Computed values

[RPBE on r2SCAN+rVV10 geometries] parallel-plate capacitor of wurtzite-type Al0.67Sc0.33N(0001) with both Mo(110) plates grounded, 8 cation planes thick, ordered alloy with zigzag chains of the rarer cation, bcc Mo strained to fit the film, abrupt single-domain model, with Al in place of the metal of the electrode's first plane at its top interface, polarized away from the top interface (remark: not checked against measurements; an electrode reconstructed): shift of the top interface's electron barrier from the unmodified interface's = -0.29 eV